First-principles data

harmonic transition-state theory on r2SCAN+rVV10//rev-vdW-DF2 run on the reaction EtCpH* → (EtCp)* + H* on Ni/Si-terminated NiSi(111) precovered with 1.9 (EtCp) per nm², 1.54 nm² cell, EtCpH: 1-ethylcyclopentadiene (remark: the same calculation in rev-vdW-DF2 missed its lab check on clean surfaces' barriers) finished: log10 of the forward rate constant in s⁻¹ (200 °C) = 8.0, log10 of the forward rate constant in s⁻¹ (300 °C) = 9.1, log10 of the forward rate constant in s⁻¹ (400 °C) = 9.8, log10 of the backward rate constant in s⁻¹ (300 °C, per site at unit coverages) = 2.0
harmonic transition-state theory on RPBE//rev-vdW-DF2 run on reaction Pt(CH3)3(Cp)* → Pt(CH2)(CH3)2(Cp)* + H* on Si-terminated PtSi(011) (axes b < a < c) precovered with 3.8 N(CH3)2 per nm², 1.58 nm² cell (remark: may be too fast, as any rise to the separated fragments isn't counted; the reactant is unbound in this method, so this means little) finished: log10 of the forward rate constant in s⁻¹ (200 °C) = -8.9, log10 of the forward rate constant in s⁻¹ (300 °C) = -5.2, log10 of the forward rate constant in s⁻¹ (400 °C) = -2.6
harmonic transition-state theory on rev-vdW-DF2 run on the reaction Ru(cod)(CO)3* + O* → Ru(cod)(CO)2* + CO2* on Ru(0001) precovered with 7.5 O per nm², 1.59 nm² cell, cod: 1,5-cyclooctadiene (remark: this method missed its lab check on clean surfaces' barriers; a ligand is bound by another atom than usual; the barrier may be too low, as DFT didn't follow the whole path; DFT didn't follow the whole path; may be too fast, as any rise to the separated fragments isn't counted) finished: log10 of the forward rate constant in s⁻¹ (200 °C, per site at unit coverages) = -6.9, log10 of the forward rate constant in s⁻¹ (300 °C, per site at unit coverages) = -3.2, log10 of the forward rate constant in s⁻¹ (400 °C, per site at unit coverages) = -0.7
harmonic transition-state theory on RPBE//rev-vdW-DF2 run on reaction Al(N(CH3)2)3* → Al(N(CH3)2)2* + N(CH3)2* on Al/Sc-terminated Al3Sc(111) precovered with 15.3 Al per nm², 2.03 nm² cell (remark: the surface itself rearranges; the layer rearranges into a higher form than its reference, and a lower one may exist; may be too fast, as any rise to the separated fragments isn't counted) finished: log10 of the forward rate constant in s⁻¹ (200 °C) = 5.5, log10 of the forward rate constant in s⁻¹ (300 °C) = 6.9, log10 of the forward rate constant in s⁻¹ (400 °C) = 7.9, log10 of the reaction probability per collision from the gas (300 °C) = -3.8
harmonic transition-state theory on rev-vdW-DF2 run on reaction Hf(MeCp)(NH)* + H* → Hf(NH)* + MeCpH* on Hf/N-terminated HfN(100), MeCpH: 1-methylcyclopentadiene (remark: this method missed its lab check on barriers; the saddle is only one stage's, and another may be higher; a lower path, on which other bonds change too, may exist; DFT didn't follow the whole path) finished: log10 of the forward rate constant in s⁻¹ (200 °C, per site at unit coverages) = -11.8, log10 of the forward rate constant in s⁻¹ (300 °C, per site at unit coverages) = -7.7, log10 of the forward rate constant in s⁻¹ (400 °C, per site at unit coverages) = -4.8, log10 of the backward rate constant in s⁻¹ (300 °C, per site at unit coverages) = 8.3
harmonic transition-state theory on optB88-vdW//rev-vdW-DF2 run on the reaction CH3CH2OH* → CH2CH2OH* + H* on Ir(111) precovered with 2.9 PF3 per nm², 1.03 nm² cell (remark: the same calculation in rev-vdW-DF2 missed its lab check on clean surfaces' barriers) finished: log10 of the forward rate constant in s⁻¹ (200 °C) = 5.1, log10 of the forward rate constant in s⁻¹ (300 °C) = 6.3, log10 of the forward rate constant in s⁻¹ (400 °C) = 7.1, log10 of the backward rate constant in s⁻¹ (300 °C, per site at unit coverages) = 5.9
harmonic transition-state theory on r2SCAN+rVV10//rev-vdW-DF2 run on the reaction AlH3Cl* → AlH2Cl* + H* on Al/Cu-terminated θ-CuAl2(101) (remark: the same calculation in rev-vdW-DF2 missed its lab check on barriers) finished: log10 of the forward rate constant in s⁻¹ (200 °C) = 10.4, log10 of the forward rate constant in s⁻¹ (300 °C) = 10.8, log10 of the forward rate constant in s⁻¹ (400 °C) = 11.2, log10 of the backward rate constant in s⁻¹ (300 °C, per site at unit coverages) = 6.6
harmonic transition-state theory on RPBE//rev-vdW-DF2 run on bond-breaking step HCOOH* → CHOH* + O* on fluorine-precovered rhodium (111), 9.9 F nm⁻², 1.01 nm² cell (remark: the barrier may be too high, as the path starts above the reactants' lowest state; only an estimate, as no saddle converged) finished: log10 of the forward rate constant in s⁻¹ (200 °C) = -19.8, log10 of the forward rate constant in s⁻¹ (300 °C) = -14.1, log10 of the forward rate constant in s⁻¹ (400 °C) = -10.1, log10 of the backward rate constant in s⁻¹ (300 °C, per site at unit coverages) = -2.8, log10 of the reaction probability per collision from the gas (300 °C, if the layer doesn't block it) = -26.9